{"compound": "bare Ni(111)", "system": "ordered monolayer of the thiol C11H25NS (R-SH → RS* + ½ H2, R = 11-aminoundecyl), 4.81 molecules per nm², 1 per cell", "method": "rev-vdW-DF2", "remark": "not checked against measurements; uncertain by about 0.2 μB", "adsorbate-induced shift in the spin moment of the FM slab [μB per molecule]": -0.4}